With DFT (LDA), we obtain for tetragonal KRb3Cl8F4 [I4/mmm, no. 139] (remark: doubtful: it includes the strain energy of another functional's geometry) a formation energy referenced to the P4/mmm phases of RbCl2F and KCl2F of 0.273 meV atom⁻¹.